Computed values

1. rutile GeO<sub>2</sub> (No. 136), F<sub>O</sub>–As<sub>Ge</sub>, charge +1, spin 1/2, about Cs symmetry, nucleus: O with 2 Ge at 1.88 to 1.89 Å and 1 As at 1.93 Å, 1.93 Å from the atom with the most spin, mean of 2 alike: r2SCAN on HSE06 geometries (remark: this charge is never the stable one; in a test radical the isotropic part was over 25% off the all-electron value) isotropic ¹⁷O hyperfine constant A<sub>iso</sub> -117 MHz, anisotropic ¹⁷O hyperfine coupling constant b (A∥ = a + 2b) -15.4 MHz
2. sapphire (Al<sub>2</sub>O<sub>3</sub>), Zn<sub>Al</sub>–C<sub>Al</sub>, charge -1, spin 1/2, about C1 symmetry, nucleus: O with 1 C at 1.39 Å and 3 Al at 1.95 to 2.22 Å, 1.39 Å from the atom with the most spin: HSE06 isotropic ¹⁷O hyperfine constant A<sub>iso</sub> -15.7 MHz, anisotropic ¹⁷O hyperfine coupling constant b (A∥ = a + 2b) -14.3 MHz, e²qQ/h for ¹⁷O -9.24 MHz, nuclear quadrupole coupling asymmetry η 0.22, integrated spin magnetization in the atom's Voronoi volume 0.071 electrons, atomic s spin population ρ<sub>s</sub> (PAW sphere) 0.002 electrons